Calculated properties

amorphous In-Zn oxide (In:Zn = 1:3), O atom (bonded to 1 In and 3 Zn; 2.70 Å from the defect) at interstitial H (charge -1; as a hydroxyl; nearest metals Zn at 2.4 Å, Zn at 2.5 Å, Zn at 2.6 Å, Zn at 2.6 Å and Zn at 2.7 Å)
functional: DFT (r2SCAN)
remark: such values missed their lab check; a learned potential made the glass; it may ionize in a larger cell; metals trap two of the electrons, and in HSE06 such forms are almost never as stable as charge +1
oxygen-17 quadrupolar coupling C_Q: -1.62 MHz
quadrupolar asymmetry: 0.41

amorphous In-Ga-Zn oxide (In:Ga:Zn = 2:3:1), O atom (bonded to 3 In; 3.48 Å from the defect) at interstitial H (charge -1; as H on metal; nearest metals Ga at 1.6 Å, In at 2.2 Å, Ga at 3.0 Å, Zn at 3.0 Å and Ga at 3.3 Å)
functional: HSE06 on r²SCAN geometries
remark: such values missed their lab check; a learned potential made the glass; usually not the lowest form at this charge; includes a lasting rearrangement of the glass; the sign means little, as η is near 1
oxygen-17 quadrupolar coupling C_Q: 4.43 MHz

amorphous InGaZnO4, O atom (bonded to 1 In and 3 Zn; 3.86 Å from the defect) at an O vacancy holding one H (charge -1; as H on metal; the missing O was bonded to 1 Ga and 2 Zn; nearest metals Ga at 1.7 Å, Zn at 1.9 Å, Zn at 2.1 Å, Ga at 3.2 Å and Ga at 3.6 Å)
functional: DFT (r2SCAN)
remark: such values missed their lab check; a learned potential made the glass; it may ionize in a larger cell; metals trap two of the electrons, and in HSE06 such forms are almost never as stable as charge +1
oxygen-17 quadrupolar coupling C_Q: -2.49 MHz
quadrupolar asymmetry: 0.76

a-Ga-Zn-O (cation ratio Ga:Zn = 1:2), O atom (bonded to 2 Ga and 1 Zn at 1.82 to 1.92 Å), non-defective cell, melt-quench realization 2
functional: HSE06 on r²SCAN geometries
remark: such values missed their lab check; a learned potential made the glass
oxygen-17 quadrupolar coupling C_Q: 5.59 MHz

a-In-Zn-O (cation ratio In:Zn = 1:2), O atom (bonded to 2 In and 2 Zn; to 2 In and 1 Zn without the defect; 3.69 Å from the defect) at an O vacancy (charge 0; the missing O was bonded to 4 In; nearest metals In at 1.7 Å, In at 1.8 Å, In at 2.5 Å, Zn at 2.9 Å and In at 2.9 Å)
functional: HSE06 on r²SCAN geometries
remark: such values missed their lab check; a learned potential made the glass; includes a lasting rearrangement of the glass
oxygen-17 quadrupolar coupling C_Q: 4.49 MHz

amorphous multicomponent oxide with In, Ga and Zn cations in a mole ratio of 3:1:1, O atom (bonded to 2 In and 1 Zn at 1.92 to 2.10 Å), non-defective cell, melt-quench realization 4
functional: HSE06 on r²SCAN geometries
remark: such values missed their lab check; a learned potential made the glass
oxygen-17 quadrupolar coupling C_Q: 4.68 MHz

amorphous In-Ga-Zn oxide (In:Ga:Zn = 1:1:2), O atom (bonded to 2 In and 2 Zn at 1.99 to 2.31 Å), defect-free, quenched sample 5
functional: HSE06 on r²SCAN geometries
remark: such values missed their lab check; a learned potential made the glass
oxygen-17 quadrupolar coupling C_Q: 1.33 MHz

amorphous In-Ga-Zn oxide (In:Ga:Zn = 1:1:4), O atom (bonded to 1 In and 3 Zn; 3.06 Å from the defect) at an O vacancy (charge 0; the missing O was bonded to 4 Zn; nearest metals Zn at 1.5 Å, Zn at 1.8 Å, Zn at 1.9 Å, Zn at 2.8 Å and Zn at 3.3 Å)
functional: DFT (r2SCAN)
remark: such values missed their lab check; a learned potential made the glass
oxygen-17 quadrupolar coupling C_Q: -2.09 MHz
quadrupolar asymmetry: 0.11